optB86b-vdW on r2SCAN geometries gives interstitial Au in Nb2N in P-31m (remark: not checked against measurements; a lower, disordered structure isn't counted) a dissolution energy of Au, referenced to bulk Au of 6.44 eV.
r2SCAN+rVV10 predicts that the reaction CH3* + H* → CH4(g) (recombinative desorption) at two neighbouring top atoms (N-CH3 and N-H) on H-terminated InN(000-1) apart from the reaction site (H coverage of 3/4 monolayer, surface supercell of 1.30 nm²) (remark: not checked against measurements) has a reaction energy with products at infinite separation of 3.54 eV.
ωB97M-V/SMD//B3LYP-D4 predicts that the intermediate in the aqueous cleavage of the Si-O bond of Si(OH)2-O in the ring Si(OH)2O(SiH2O)2 (a cluster model of strained SiO2) by two HF (3 further explicit waters, etchant at 1 mol/L, its parts already together, associative path; at this point: adduct) has a Wiberg bond order (WBO) of the silicon–oxygen bond to the leaving group of 0.50, an IAO-derived charge of the silicon center of 1.91 e, a leaving O atom charge (IAO) of -1.00 e and a Si–F Wiberg index for the newly created bond of 0.49.
r2SCAN+rVV10 on rescaled r2SCAN geometries predicts that iodine hopping between interstitial positions in titanium aluminum nitride (TiAlN2) in I4_1/amd (in its equilibrium configuration I kicks out a host N atom and occupies its site) (remark: not checked against measurements; the small cell strains the interstitial, raising its energy; the small cell strains the saddle, raising its energy; a lower path may have been missed; reaching this path from the most stable site may cost more; by separate channels that join only at a higher energy) has an E_m in the (001) plane (w/o ZPE) of 4.06 eV and an E_m in the (001) plane (incl. r2SCAN ZPE) of 4.05 eV.
r2SCAN predicts that one P atom captured by the Al monovacancy in purple plague in Fm-3m (P adjacent to 4 Au and 6 Al) has a P Bader charge of -0.31 e and a V_Bader(P) of 19.7 Å³.
RPBE gives Pt/Al(111) (single adatom, 1.5% biaxial compression) (remark: the same calculation in r2SCAN+rVV10 missed its lab check on metal adatoms) an atomic adsorption energy with respect to the isolated atom (negative means binding) of -5.571 eV.
rev-vdW-DF2//r2SCAN+rVV10 gives the etch step *OH + *OH → *O + H2O(g) (H2O forming from OH and a neighbouring OH; once the site has reacted with 2 HF) on m-HfO2(-111), clean surface (1.31 nm² slab cell) (remark: not checked against measurements; a better way to the gas may need less; other bonds change too; the reference surface relaxed to a lower form) a product desorption energy of 1.75 eV.
r2SCAN predicts that an O atom (bonded to 1 Ga and 2 Zn; 3.10 Å from the defect) at an O vacancy holding one H (charge -1; as H on metal; the missing O was bonded to 1 In, 1 Ga and 1 Zn; nearest metals In at 1.9 Å, Ga at 2.0 Å, Zn at 2.4 Å, In at 2.5 Å and Ga at 3.0 Å) in amorphous In-Ga-Zn-O (In:Ga:Zn = 3:2:1) (remark: not checked against measurements; a learned potential made the glass; it may ionize in a larger cell; metals trap two of the electrons, and in HSE06 such forms are almost never as stable as charge +1; includes a lasting rearrangement of the glass; without the cell's charged background, about 0.2 eV higher per unit of positive charge; with the core hole its sign may differ) has an initial-state contribution to the O 1s binding energy shift from the average over O atoms in the defect-free film of -0.22 eV and an O 1s binding energy shift in the initial-state approximation, relative to the same atom without the defect of 0.06 eV.
PBE0-D3(BJ)//ωB97X-D3(BJ) predicts that Ta(OH)I4 + H2O → Ta(OH)2I3 + HI (gas-phase protonolysis) (remark: the same calculation in ωB97M-V missed its lab check on transition metals' reaction enthalpies) has an enthalpy change of the reaction at 298 K of -19.0 kJ mol⁻¹.
PBEsol ΔSCF on r2SCAN+rVV10 geometries gives an O atom (in C5H8InO3; bonded to H and In, and to In of the surface; donating an H bond to O) of the adsorbed product of the step O-In(acac)2* + H2O → O-In(OH)(acac)* + Hacac (earlier: In(acac)3 binds at O-H and loses acac as Hacac) on amorphous InGaZnO4 surface at a coverage of 6.9 OH per nm² (adsorbed at an areal density of 0.86/nm²) (remark: not checked against measurements; one small patch, and a learned potential made the glass; the surface is metastable, as it has a lower form; the product may have lower forms) an O 1s binding energy shift relative to O bonded to 2 H in gas-phase H2O of -4.36 eV.
PBEsol predicts that Th diffusion along the coincident-site Ir(111)/TaN(0001) heterointerface (N-terminated, WC-type TaN) (16:13 lattice match, 13.9° rotation, strains of 2.7% and 2.7% in TaN) (remark: the same calculation in r2SCAN missed its lab check; an idealized interface) has an E_seg relative to the most stable bulk Ir site (negative = bound) of -5.47 eV.
r2SCAN+rVV10 gives a single W adatom on Pt-substituted Cu(111) (Pt in 1/4 of the top layer) (remark: the adatom is metastable, as it's lower once it enters or rearranges the surface; the added element's arrangement is assumed) a shortest adatom–Pt bond length at the global-minimum site of 2.48 Å, a height above the topmost atom of the clean surface at the most stable adsorption site of 1.92 Å, a Bader charge q in the most favorable site of 0.48 e and an abs(m_s) of the adatom from Hirshfeld partitioning, lowest-energy adsorption site of 3.29 Bohr magnetons.
HSE06 on r2SCAN geometries gives a Zn atom (bonded to 4 O; 3.13 Å from the defect) at an O vacancy holding one H (charge -1; as H on metal; the missing O was bonded to 1 In and 3 Zn; nearest metals In at 1.6 Å, Zn at 2.0 Å, Zn at 2.0 Å, Zn at 2.2 Å and Zn at 3.1 Å) in amorphous In-Ga-Zn-O (In:Ga:Zn = 2:1:3) (remark: such values missed their lab check; a learned potential made the glass; it may ionize in a larger cell; metals trap two of the electrons, and in HSE06 such forms are almost never as stable as charge +1) a nuclear quadrupole coupling constant C_Q of ⁶⁷Zn of 18.1 MHz.
r2SCAN gives an H atom (neighbours In at 1.84 Å (which has 5 O), In at 2.24 Å (4 O); nearest O at 2.68 and 2.77 Å) at an O vacancy holding one H (charge -1; as H on metal; the missing O was bonded to 3 In; nearest metals In at 1.8 Å, In at 2.2 Å, In at 2.2 Å, In at 2.9 Å and In at 3.6 Å) in amorphous In-Ga-Zn-O (In:Ga:Zn = 10:1:1) (remark: such values missed their lab check, which had only other elements; a learned potential made the glass; it may ionize in a larger cell; metals trap two of the electrons, and in HSE06 such forms are almost never as stable as charge +1) a C_Q(²H) of 0.039 MHz and an asymmetry parameter of the nuclear quadrupole interaction of 0.48.
r2SCAN on HSE06 geometries predicts that hydrogen at an interstitial site paired with a nitrogen substitutional on oxygen (H_i–N_O) in θ-alumina (charge -1, spin 1/2, on the O site with 3 Al at a mean 1.83 Å, about Cs symmetry, nucleus: Al with 6 O at 1.78 to 2.03 Å, 4.69 Å from the atom with the most spin) (remark: this charge is never the stable one; the isotropic part lacks core polarization) has an isotropic ²⁷Al HFCC of 78.5 MHz and a ²⁷Al anisotropic hyperfine constant b (A∥ = a + 2b) of 2.46 MHz.
r2SCAN+rVV10 on r2SCAN geometries gives cleavage through a sheet of Se on N sites in the (10-10) plane of AlN in P63mc (wurtzite structure, 1.62 Se per nm² or 1 per 4 primitive cells of the plane, neutral cell, cut between atomic planes 1.79 Å apart, with Al and N outermost on both sides) (remark: not checked against measurements) a change in the work of rigid separation from the pure host value, per selenium atom of -4.00 eV, a maximum traction under rigid separation (estimated at the r2SCAN peak-traction opening) of 40.5 GPa and a relative shift of the maximum traction from the pure-crystal value, estimated at the opening of maximum traction in r2SCAN of -10.7 %.
PBEsol on HSE06 geometries gives a zinc substitutional on indium paired with a zinc substitutional on indium (Zn_In–Zn_In) in bixbyite indium oxide (charge -1, spin 1/2, on the In site with 6 O at a mean 2.18 Å and the In site with 6 O at a mean 2.19 Å, about C1 symmetry, nucleus: O with 3 In at 2.15 to 2.21 Å and 1 Zn at 2.25 Å, 2.53 Å from the atom with the most spin) (remark: this charge is never the stable one) an isotropic hyperfine parameter a for ¹⁷O of -20.5 MHz, an axial component of the ¹⁷O hyperfine tensor, (A∥ − A_iso)/2 of -31.7 MHz, a ¹⁷O quadrupole coupling constant of -2.23 MHz and a spin density integrated over the atom's Voronoi cell of 0.207 electrons.
RPBE//r2SCAN+rVV10 predicts that the reaction O-SiH2(NMe2)* + O3 → O-SiH(NMe2)(OOOH)* (oxidant's insertion; following O-H* + SiH2(NMe2)2 → O-SiH2(NMe2)* + HNMe2; the grafted Si is bonded to one O of the surface) on alpha-cristobalite SiO2 (101) surface, single silanol coverage 4.9 /nm² (in-plane supercell area 1.63 nm²) (remark: not checked against measurements) has an adsorption energy of the reactant before it reacts (negative values mean binding) of -0.08 eV and an E_rxn (product vs. separated reactants) of -2.72 eV.
harmonic transition-state theory on RPBE//rev-vdW-DF2 predicts that the reaction SiH4* → SiH3* + H* on Ir(111) precovered with 1.9 acac per nm² (1.61 nm² cell, acac: acetylacetonate) (remark: the path may rise further; any barrier to entering the layer is left out; only an estimate, as no saddle converged) has a base-10 logarithm of the reaction probability per incident gas molecule at 300 °C, if not blocked by the layer of -6.3.
r2SCAN ΔSCF on HSE06 geometries gives an O atom (bonded to 1 Zn at 1.92 Å and 2 In at 2.03 to 2.12 Å; 2.9 Å from the defect's centre; 5.9 Å into the amorphous In3GaZn2O8 from the interface) at an O vacancy with added N (charge +1; 7.0 Å into the amorphous In3GaZn2O8 from the interface) in a stack of bilayer of a-Al2O3 on top of a-In3GaZn2O8 (remark: atoms' shifts narrowly missed their lab check; one small model of the interface; includes a wider rearrangement of the stack) a ΔBE (O 1s, same atom, with defect minus without) of 0.07 eV.
ωB97M-V//PBE0-D3(BJ) predicts that the gas-phase reaction CH3CH2N(CH3)CH3 → HN(CH3)2 + C2H4 (remark: this method missed its lab check on main-group barriers) has an activation enthalpy at 298 K (one step) of 267.0 kJ mol⁻¹.
r2SCAN gives ruthenium at an interstitial site (Ru_i) in titanium disilicide in Cmcm (remark: not checked against measurements) a dissolution energy of Ru, referenced to bulk Ru of 0.79 eV.
HSE06 predicts that Ni on Ge's site in rutile GeO2 in P42/mnm (charge -1, spin 1/2, about D2h symmetry, nucleus: O with 2 Ge at 1.85 to 1.88 Å and 1 Ni at 1.88 Å, 1.88 Å from the atom with the most spin, mean of 4 alike) has a ¹⁷O HFC principal value A_ii (lowest in magnitude) of -10.7 MHz, a ¹⁷O HFC principal value A_ii (second largest in magnitude) of -13.4 MHz, a principal component of A(¹⁷O) with the largest absolute value of -13.6 MHz and a core-polarization contribution to the ¹⁷O isotropic hyperfine coupling constant of -2.18 MHz.
DD-r2SCAN gives a substitutional nitrogen dopant paired with a substitutional aluminum dopant (N_Ge–Al_Ge) in diamond-cubic germanium in Fd-3m (ground-state configuration in each charge state) a V_rel (q = 0) of -25.6 Å³, a formation energy sensitivity to equibiaxial tensile strain in the (001) plane for the defect with charge 0, ∂E_form/∂ε of 154 meV/%, a strain derivative of the defect formation energy for uniaxial stress along [110] (tensile strain positive), charge state 0, minimum over defect orientations of 71 meV/% and a rate of change of the formation energy with uniaxial-stress tensile strain along [110], q = 0, highest value over orientations of 79 meV/%.